Crystal	System	Theory	Remark	C_Q(¹¹⁵In) [MHz]
low-density amorphous structure of InGaZnO4 at 4.75 grams per cubic centimetre	In atom (bonded to 4 O; 3.39 Å from the defect) at interstitial H (charge -1; as H on metal; nearest metals Zn at 1.7 Å, In at 1.8 Å, Zn at 2.9 Å, In at 3.2 Å and Ga at 3.3 Å)	HSE06 on r²SCAN geometries	such values missed their lab check, which had only other elements; a learned potential made the glass; usually not the lowest form at this charge; the sign means little, as η is near 1	232